Computed values

[transition-state theory on rev-vdW-DF2//r²SCAN+rVV10] clean TiN(100) surface, tricarbonyl(1,3-cyclohexadiene)ruthenium adsorbed on a full inhibitor layer of butylphosphonic acid (bound by BuPO3H2 → PC4H10O3* + ½ H2; 5.6 per nm²), at a gas pressure of 10 Pa, in a 1.78 nm² simulation cell (remark: not checked against measurements; its electronic state is in doubt; with estimated vibrations): log10(equilibrium coverage) of the molecularly adsorbed species at 250 °C, as a fraction of sites and with reactions neglected = -11.9
[transition-state theory on rev-vdW-DF2//r²SCAN+rVV10] W(110) (clean surface), tetrakis(tert-butoxo)hafnium adsorbed on a full inhibitor layer of acetylacetone (enol) (bound by Hacac → C5H7O2* + ½ H2; 2.7 per nm²), less one molecule per cell,, at a gas pressure of 10 Pa, in a 1.48 nm² simulation cell (remark: not checked against measurements; its electronic state is in doubt; with estimated vibrations): log10(equilibrium coverage) of the molecularly adsorbed species at 250 °C, as a fraction of sites and with reactions neglected = -9.5
[transition-state theory on rev-vdW-DF2//r²SCAN+rVV10] amorphous SiO₂ with 4.1×10¹⁴ OH/cm², tetrakis(dimethylamido)hafnium adsorbed on a full inhibitor layer of tris(dimethylamino)(methyl)silane (bound by SiMe(NMe2)3 + H* → SiC5H15N2* + C2H7N; 1.4 per nm²), at a gas pressure of 10 Pa, in a 1.45 nm² simulation cell (remark: not checked against measurements; one patch of a glass that a learned potential made; the slab has a lower form; with estimated vibrations): log10(equilibrium coverage) of the molecularly adsorbed species at 250 °C, as a fraction of sites and with reactions neglected = -8.2
[transition-state theory on optB88-vdW//r²SCAN+rVV10] amorphous Al2O3 with 7.2 OH per nm², MoO2Br2 adsorbed on a full inhibitor layer of acetic acid (bound by AcOH + OH* → C2H3O2* + H2O; 5.4 per nm²), 1.11 nm² cell, gas at 10 Pa (remark: not checked against measurements; one patch of a glass that a learned potential made; the reference layer relaxed to a lower form; the slab has a lower form; with estimated vibrations): log10(equilibrium coverage) of the molecularly adsorbed species at 400 °C, as a fraction of sites and with reactions neglected = -6.8
[transition-state theory on rev-vdW-DF2//r²SCAN+rVV10] Ru(0001) (clean surface), (ethylcyclopentadienyl)(pyrrolyl)ruthenium adsorbed on a full inhibitor layer of acetylacetone (enol) (bound by Hacac → C5H7O2* + ½ H2; 2.5 per nm²), less one molecule per cell,, at a gas pressure of 10 Pa, in a 1.57 nm² simulation cell (remark: not checked against measurements; with estimated vibrations): log10(equilibrium coverage) of the molecularly adsorbed species at 250 °C, as a fraction of sites and with reactions neglected = -2.7
[transition-state theory on HSE06-D3(BJ)//r²SCAN+rVV10] amorphous Si3N4 with 4.3 NH2 and 4.3 NH per nm², carrying the product of N-H* + WF6 → N-WF5* + HF, H2 adsorbed, 1.16 nm² cell, gas at 10 Pa (remark: not checked against measurements; one patch of a glass that a learned potential made; the precursor's own reaction is doubtful; the slab has a lower form): log10(equilibrium coverage) of the molecularly adsorbed species at 250 °C, as a fraction of sites and with reactions neglected = -7.6
[transition-state theory on optB88-vdW//r²SCAN+rVV10] bare Cu(111), HfCl4 adsorbed on a full inhibitor layer of butylphosphonic acid (bound by BuPO3H2 → PC4H10O3* + ½ H2; 5.4 per nm²), 1.48 nm² cell, gas at 10 Pa (remark: not checked against measurements; with estimated vibrations): log10(equilibrium coverage) of the molecularly adsorbed species at 250 °C, as a fraction of sites and with reactions neglected = -9.3
[transition-state theory on rev-vdW-DF2//r²SCAN+rVV10] amorphous HfO₂ with 6.7×10¹⁴ OH/cm², MoCl5 adsorbed, at a gas pressure of 10 Pa, in a 1.19 nm² simulation cell (remark: not checked against measurements; includes a rearrangement of the surface; one patch of a glass that a learned potential made): log10(equilibrium coverage) of the molecularly adsorbed species at 250 °C, as a fraction of sites and with reactions neglected = 0.0